{"compound": "AuIn2Pd8 (001)", "space_group": "C2/m, monoclinic", "system": "12.1 Å slab", "method": "DFT (PBEsol)", "workfunction [eV]": 4.50}
{"compound": "BiCaIO2 (110)", "space_group": "Cmcm, orthorhombic", "system": "10.5 Å slab", "method": "r2SCAN+rVV10", "E_surf [J m⁻²]": 0.80}
{"compound": "MoBr4 (molybdenum tetrabromide)", "space_group": "C2/m, monoclinic", "system": "neutral V_Br (site 1 of 3), 30-site supercell", "method": "r2SCAN+rVV10", "avg. 1NN radial relaxation around the defect (+ outward, − inward) [angstrom]": 0.445, "max. displacement of host atoms [angstrom]": 0.541}
{"compound": "Ge3LaPt (100)", "space_group": "I4mm, tetragonal", "system": "6.7 Å slab", "method": "WC", "workfunction [eV]": 4.02}
{"compound": "h-yttrium indium oxide", "system": "W_In, 1 in every 6 substituted", "method": "r2SCAN meta-GGA", "cell spin magnetic moment [μB]": 1, "largest single-site spin moment (m_max) [μB]": 0.452}
{"compound": "ScAgAs2", "space_group": "P4/nmm", "system": "(101) surface, 10.7 Å film", "method": "DFT (PBEsol)", "E_surf [J m⁻²]": 1.19}
{"compound": "Ir3Rh (100)", "space_group": "I4/mmm, tetragonal", "system": "9.5 Å slab", "method": "BEEF-vdW", "workfunction [eV]": 5.64}
{"compound": "Cu2MgSe4Si", "space_group": "Pmn2_1, orthorhombic", "system": "Re_Si, 1 in every 4 substituted", "method": "r2SCAN meta-GGA", "energy of substitution [eV]": 2.82}
{"compound": "Rh4SbZn3", "space_group": "I4/mmm, tetragonal", "system": "Si_Sb, 1 in every 4 substituted", "method": "MS1", "mean density of states in a window of roughly ±0.4 eV centred on E_F [states/eV per atom]": 0.253}
{"compound": "CGe3Si3Sn (11-20)", "space_group": "R3m, rhombohedral", "system": "9.6 Å slab", "method": "r2SCAN meta-GGA", "mean density of states in a window of roughly ±0.2 eV centred on E_F [states/eV per atom]": 0.205}
{"compound": "Al4CoIrRh2 (11-20)", "space_group": "R-3m, rhombohedral", "system": "8.3 Å slab", "method": "SevenNet-0 (machine-learned potential)", "E_surf [J m⁻²]": 1.86}
{"compound": "VNi14Ga", "space_group": "P4/mmm", "system": "Ag substituting for Ni (site 1 of 5), 1 in 28", "method": "r2SCAN+rVV10", "remark": "doubtful", "mean density of states in a window of roughly ±0.4 eV centred on E_F [states/eV per atom]": 0.958, "spin polarization around the Fermi energy [%]": -61.19, "cell spin magnetic moment [μB]": 11.65, "largest single-site spin moment (m_max) [μB]": 0.940}